Computed values

| formula | space group | system | theory | remark | result |
|---|---|---|---|---|---|
| ErIr2Si2 | I4/mmm | neutral Er monovacancy (VEr), 25 atoms per supercell | hybrid DFT (HSE06) | doubtful | density of states within about 0.4 eV of the Fermi level 0.259 states/eV per atom |
| (001) Mg$_{2}$Ga$_{2}$Al$_{3}$ surface | C2/m | film thickness 13.3 Å | DFT (r2SCAN) | - | surface energy 0.8 J/m2 |
| Mg$_{2}$Cd$_{3}$HgS$_{6}$ | Cm | Sb$_\text{S}$ center (next to 3 Cd and 1 Mg), site fraction 1/18 | DFT (r2SCAN) | - | net spin moment of the cell 1 μB; largest spin moment on one atom 0.307 μB |
| (101) ordered Sn$_{0.2}$Ge$_{0.8}$ surface | I4$_{1}$/a | H-passivated thin film, t = 9.9 Å | rMS-RPBEl | - | electron affinity 3.4 eV |
| CuRhF$_{6}$ | P-31c | neutral Cu$_\text{i}$ center, supercell of 48 atoms | r2SCAN+D3(BJ)-ATM | - | net spin moment of the cell 11 μB; largest spin moment on one atom 1.013 μB |
| In2Ga8P5Sb5 | Cm | neutral Sb vacancy (site 1 of 5), 40-atom cell, from the pure elements | r2SCAN+SOC | doubtful: it includes the strain energy of another functional's geometry | formation energy 2.5 eV |
| ZnIn$_{2}$ | Fm-3m | Cd$_\text{In}$ center, site fraction 1/16 | vdW-DF-cx | doubtful: it includes the strain energy of another functional's geometry | substitution energy 0.1 eV |
| Nb$_{12}$Ga$_{6}$BC$_{5}$ | P-31m | - | DFT (r2SCAN) | doubtful | energy of mixing from Nb2GaC and Nb2GaB in the P63/mmc structure -7.683 meV/atom |
| CdOsF$_{6}$ | R-3 | neutral V$_\text{F}$ center, supercell of 32 atoms | hybrid DFT (HSE06) | - | density of states within about 0.4 eV of the Fermi level 0.000 states/eV per atom; net spin moment of the cell 9 μB |
| LiAgMoO4 | I-4 | - | TM | doubtful: it includes the strain energy of another functional's geometry | formation energy -1.6 eV/atom |
| (11-20) Au$_{2}$Cu$_{2}$Sn$_{3}$Bi surface | P3m1 | film thickness 4.3 Å | DFT (LDA) | doubtful | density of states within about 0.2 eV of the Fermi level 0.431 states/eV per atom |
| K$_{2}$FeGeTe$_{4}$ | I-42m | neutral V$_\text{Fe}$ center, 32-atom supercell, referenced to the pure elements | r2SCAN+rVV10 | - | formation energy 0.7 eV |